Cu3N (space group Pm-3m), Cr substituting for Cu, 8.33% Cr | HLE17 (remark: doubtful: differences from other cells or methods may come from unequal k-meshes, smearings or other settings) | largest single-site spin moment (m_max) 4.216 μB
SrLa2RuO6 (space group R-3, No. 148) | HISS | computed largest E_g near the Fermi energy 3.241 eV | computed energy gap between occupied and unoccupied states 3.241 eV | largest single-site spin moment (m_max) 1.457 μB